Simulation summary

tetragonal (P42/nmc) HfO2 with Mg on 6.25% of the cation sites and Mo on 6.25% of the cation sites, stress-free, one quasi-random Hf28Mg2Mo2O64 cell / DFT-PBEsol (remark: the same calculation in r2SCAN+rVV10 missed its lab check; the tetragonal cell is distorted, and is tetragonal only on average) / average low-frequency dielectric constant at constant strain: 33.0 / minimum principal static dielectric constant (clamped, constant strain): 22.1 / intermediate principal clamped static permittivity ε^S: 31.0 / largest principal low-frequency dielectric constant, clamped (fixed strain): 46.0
monoclinic P21/c Hf₀.₅Zr₀.₅O₂ co-doped with Al (6.25%) and P (6.25%) on the cation sublattice, cell and ions relaxed to zero stress, single Hf₁₄Zr₁₄Al₂P₂O₆₄ SQS cell / DFT-r2SCAN (remark: a more distorted form of the stress-free monoclinic phase is lower) / average low-frequency dielectric constant at constant strain: 17.9 / minimum principal static dielectric constant (clamped, constant strain): 15.4 / intermediate principal clamped static permittivity ε^S: 17.8 / largest principal low-frequency dielectric constant, clamped (fixed strain): 20.6
monoclinic (P21/c) HfO2 with Y on 3.12% of the cation sites and V on 3.12% of the cation sites, stress-free, one quasi-random Hf30YVO64 cell / DFT (LDA) / average low-frequency dielectric constant at constant strain: 18.8 / minimum principal static dielectric constant (clamped, constant strain): 14.9 / intermediate principal clamped static permittivity ε^S: 19.7 / largest principal low-frequency dielectric constant, clamped (fixed strain): 21.7
perovskite SrHfO₃ with 2 substitutional Gd_Sr and 1 V_Sr in 8 formula units, most stable configuration found, fully relaxed, Pm symmetry, pseudocubic a ≤ b ≤ c, clamped single-domain values at 0 K / DFT (LDA) (remark: the same calculation in r2SCAN+rVV10 missed its lab check) / Tr(ε_static)/3: 23.3 / a-axis static dielectric constant: 25.4 / static relative permittivity along the b axis: 22.8 / c-axis static dielectric constant: 21.7
rock-salt CaO with 1 Be for Ca in 16 formula units, stress-free, space group R3m, pseudocubic axes a ≤ b ≤ c, single domain at 0 K and fixed strain / r²SCAN+rVV10 with PBEsol's Born charges and ε∞ (remark: this method missed its lab check) / Tr(ε_static)/3: 13.3 / a-axis static dielectric constant: 13.3 / static relative permittivity along the b axis: 13.3 / c-axis static dielectric constant: 13.3
charge-compensated La/Y co-doped polar orthorhombic HfO₂ (Pca2_1) with La on 3.12% and Y on 3.12% of cation sites and vacancies on 1.56% of O sites, cell and ions relaxed to zero stress, single Hf₃₀LaYO₆₃ SQS cell / DFT (LDA) / average low-frequency dielectric constant at constant strain: 21.5 / static k value along the long a-axis at fixed strain: 19.5 / ε22(0), electronic plus ionic, at fixed strain: 23.0 / static dielectric constant along the polar c axis at fixed strain: 22.1
Al,H-codoped polar orthorhombic ZrO₂ (Pca2₁) with Al on 6.25% of cation sites and H on 3.12% of anion sites, cell and ions relaxed to zero stress, single Zr₃₀Al₂O₆₂H₂ SQS cell / DFT-HSE06 / average low-frequency dielectric constant at constant strain: 24.8 / static k value along the long a-axis at fixed strain: 20.4 / ε22(0), electronic plus ionic, at fixed strain: 26.6 / static dielectric constant along the polar c axis at fixed strain: 27.4
Al,F-codoped polar orthorhombic Hf₀.₅Zr₀.₅O₂ (Pca2₁) with Al on 6.25% of cation sites and F on 3.12% of anion sites, cell and ions relaxed to zero stress, single Hf₁₅Zr₁₅Al₂O₆₂F₂ SQS cell / r²SCAN+rVV10 / average low-frequency dielectric constant at constant strain: 22.6 / static k value along the long a-axis at fixed strain: 19.0 / ε22(0), electronic plus ionic, at fixed strain: 24.2 / static dielectric constant along the polar c axis at fixed strain: 24.7